Computed values

rev-vdW-DF2 gives the band of the rock of CH3 bonded to N (the lower in wavenumber of 2 such; one mode per cell) at the reacting site after the step NMe2* → MeN=CH2* + H* (earlier: NMe2 is adsorbed alone) on bare Ru(0001) (1.0 nm² cell) (remark: not checked against measurements; the product may have lower forms) an IR band intensity per simulation cell (electric field along the surface normal) of 0.0 km/mol.
RPBE//rev-vdW-DF2 predicts that an adlayer of chd on Al/Ru-terminated RuAl(110) (1.77 nm² cell, chd: 1,3-cyclohexadiene) (remark: not checked against measurements) has an average adsorption energy per adsorbate at a coverage of 0.6 nm⁻² (negative if bound) of -0.73 eV, an average adsorption energy per adsorbate at a coverage of 1.1 nm⁻² (negative if bound) of -0.75 eV, an average adsorption energy per adsorbate at a coverage of 1.7 nm⁻² (negative if bound) of -0.68 eV, an average adsorption energy per adsorbate at a coverage of 2.3 nm⁻² (negative if bound) of -0.66 eV, an average adsorption energy per adsorbate at a coverage of 3.4 nm⁻² (negative if bound) of 0.28 eV and an average adsorption energy per adsorbate at a coverage of 3.9 nm⁻² (negative if bound) of 0.52 eV.